Computed values

Within r²SCAN, m-lanthanum niobate is found to have a self-trapped electron level depth of 1.70 eV and a stabilization energy due to electron self-trapping of 0.70 eV. Ca2Hf7O16 in P-31c, #163 was studied in r²SCAN, where its self-trapped electron level depth equals 2.31 eV, its stabilization energy due to electron self-trapping equals 1.07 eV and its depth of the small electron polaron state localised on hafnium equals 2.31 eV. Within r²SCAN, MgWO4·H2O in P-1 is found to have a self-trapped electron level depth of 2.42 eV, a stabilization energy due to electron self-trapping of 1.09 eV and a depth of the small electron polaron state localised on tungsten of 2.42 eV. monoclinic Y2MoO6 was studied in r²SCAN, where its self-trapped electron level depth equals 1.67 eV, its stabilization energy due to electron self-trapping equals 0.76 eV and its self-trapping energy EST of an electron polaron on a metal or metalloid atom equals 0.76 eV. Mg2Mo3O8 in P63mc was studied in r²SCAN, where its self-trapped electron level depth equals 0.93 eV and its stabilization energy due to electron self-trapping equals 0.42 eV. CsLa(CO3)2 in C2/c, #15 was studied in r²SCAN, where its self-trapped electron level depth equals 3.37 eV and its stabilization energy due to electron self-trapping equals 0.95 eV.